First-principles data

When BiNaO2 (space group C2/c) is calculated with DFT (PBE), the formation energy per atom is -1.4 eV per atom.
We ran r2SCAN+rVV10 on GdH3O3 (space group P21) and found that its formation energy per atom is -2.1 eV per atom.
We ran HSE06 hybrid DFT on Cu2KP2Y (space group P63/mmc) and found that its formation energy per atom is -0.8 eV per atom.
We ran r2SCAN meta-GGA on HfLuO6Ta (space group P-6) and found that its formation energy per atom is -3.5 eV per atom.
When CoGe2Y2 (space group C2/m) is calculated with r2SCAN meta-GGA, the formation energy per atom is -0.8 eV per atom.
We ran r2SCAN+rVV10 on Br6Cs2TlW (space group Fm-3m) and found that its formation energy per atom is -1.2 eV per atom.
When CoMn3O4 (space group Pm) is calculated with r2SCAN+U, the formation energy per atom is -1.8 eV per atom.
When GaHf (space group Cmcm) is calculated with r2SCAN meta-GGA, the formation energy per atom is -0.6 eV per atom.
We ran r2SCAN+rVV10 on Pb2AlOsO6 (space group Fm-3m) and found that its formation energy per atom is -1.7 eV per atom.
When MnO6RuSr2 (space group P4/mcc) is calculated with r2SCAN+U, the formation energy per atom is -2.3 eV per atom.
We ran r2SCAN+U on CrLiO4Ti (space group P-4m2) and found that its formation energy per atom is -2.8 eV per atom.
We ran r2SCAN meta-GGA on NOTa (space group P4/nmm) and found that its formation energy per atom is -1.9 eV per atom.
When H6MgSc2 (space group P-3m1) is calculated with r2SCAN meta-GGA, the formation energy per atom is -0.6 eV per atom.
When TcO3 (space group P6/mmm) is calculated with r2SCAN meta-GGA, the formation energy per atom is -1.4 eV per atom.
When Cu3Cl4 (space group P21/c) is calculated with r2SCAN meta-GGA, the formation energy per atom is -0.7 eV per atom.
When LiO4Tc (space group Fd-3m) is calculated with r2SCAN meta-GGA, the formation energy per atom is -1.7 eV per atom.